Simulation summary

formula	space group	theory	lowest optical phonon frequency at Γ [1/cm]	maximum zone-center phonon frequency with LO-TO splitting [1/cm]
NaLuTe₂	R3̄m, no. 166	r²SCAN+rVV10	97	194
NbVS₄Br₄	C2, no. 5	r²SCAN+rVV10	71	606